Simulation summary

formula  space group  case  functional  remark  result
half-Heusler IrTiSb  -  uniaxial strain ∥ [110]: +1.2%  AM05  -  E<sub>strain</sub> 1.561 meV atom⁻¹; applied uniaxial stress (σ > 0 for tension) 2.265 GPa
NiCuGe<sub>3</sub>O<sub>8</sub>  Cm  -  PBEsol+U  doubtful: it includes the strain energy of another functional's geometry  Ni<sub>2</sub>Ge<sub>3</sub>O<sub>8</sub>–Cu<sub>2</sub>Ge<sub>3</sub>O<sub>8</sub> mixing energy (C2/m endmembers as reference) 0.367 meV atom⁻¹
SnZr<sub>3</sub>O<sub>8</sub>  Cm  -  PET-OMat-S+D3(BJ) (machine-learned potential)  -  maximum zone-centre vibrational frequency of the computational cell 821.8 cm^-1; SnO<sub>2</sub>–ZrO<sub>2</sub> mixing energy (C2/m endmembers as reference) -1.918 meV atom⁻¹
Sn<sub>2</sub>MgSe<sub>2</sub>Te  P3m1  -  PBEsol  -  cell volume per atom 26.2 Å³/atom